Simulation summary

[r2SCAN meta-GGA] Co3FeB2 (space group Fmm2, No. 42) (remark: doubtful: the cell and its end members may not have kept one structure): formation energy referenced to the I4/mcm phases of Fe2B and Co2B = -20.57 meV/atom